First-principles data

According to PET-OMat-S (machine-learned potential), ordered Ba0.5Ca0.5Si2 (space group I-4m2) has an elastic stiffness coefficient c44 of 32.19 GPa, a VRH Poisson's ratio of 0.241, a longitudinal sound velocity v_l (polycrystalline) of 5.500 km/s, a transverse wave speed c_T in a polycrystalline solid of 3.212 km/s and a θ_D from elastic constants of 370.6 K.
At the HISS level, Cd3Sn (space group Pm-3m) shows an elastic stiffness coefficient c44 of 2.88 GPa, a VRH Poisson's ratio of 0.444, a longitudinal sound velocity v_l (polycrystalline) of 2.749 km/s, a transverse wave speed c_T in a polycrystalline solid of 0.874 km/s and a θ_D from elastic constants of 103.6 K.
According to SevenNet-0 (machine-learned potential), FePd3Al4 (space group P4/mmm) has an elastic stiffness coefficient c44 of 48.74 GPa, a VRH Poisson's ratio of 0.389, a longitudinal sound velocity v_l (polycrystalline) of 5.183 km/s, a transverse wave speed c_T in a polycrystalline solid of 2.210 km/s and a θ_D from elastic constants of 309.8 K.
According to PET-OMat-S (machine-learned potential), Al3As2Sb (space group P6_3mc) has an elastic stiffness coefficient c44 of 28.15 GPa, a VRH Poisson's ratio of 0.262, an empirically predicted hardness H_V of 5.055 GPa, a longitudinal sound velocity v_l (polycrystalline) of 5.225 km/s, a transverse wave speed c_T in a polycrystalline solid of 2.969 km/s and a θ_D from elastic constants of 333.0 K.
According to PET-OMAD-S (machine-learned potential), ordered PbS0.8Se0.2 (space group I4/mmm) has an elastic stiffness coefficient c44 of 11.59 GPa, a VRH Poisson's ratio of 0.299, a longitudinal sound velocity v_l (polycrystalline) of 3.293 km/s, a transverse wave speed c_T in a polycrystalline solid of 1.764 km/s and a θ_D from elastic constants of 197.3 K.
At the PET-MAD-S 1.6 (machine-learned potential) level, ordered Hf0.5Zr1.5NbN3 (space group P-6m2) shows an elastic stiffness coefficient c44 of 154.7 GPa, a VRH Poisson's ratio of 0.209, a longitudinal sound velocity v_l (polycrystalline) of 7.381 km/s, a transverse wave speed c_T in a polycrystalline solid of 4.474 km/s and a θ_D from elastic constants of 653.1 K.
At the PET-OMat-S (machine-learned potential) level, ScPd2Au (space group P4/mmm) shows an elastic stiffness coefficient c44 of 75.31 GPa, a VRH Poisson's ratio of 0.306, a longitudinal sound velocity v_l (polycrystalline) of 4.399 km/s, a transverse wave speed c_T in a polycrystalline solid of 2.327 km/s and a θ_D from elastic constants of 303.5 K.
At the MACE-MPA-0+D3(BJ) (machine-learned potential) level, ZnIn2SnN4 (space group I-4) shows an elastic stiffness coefficient c44 of 81.65 GPa, a VRH Poisson's ratio of 0.326, a longitudinal sound velocity v_l (polycrystalline) of 5.643 km/s, a transverse wave speed c_T in a polycrystalline solid of 2.868 km/s and a θ_D from elastic constants of 391.1 K.